Calculated properties

1. Y3Lu3WO12 (R3): BLYP (remark: doubtful: it includes the strain energy of another functional's geometry) energy of mixing from Y6WO12 and Lu6WO12 in the R-3 structure 0.657 meV/atom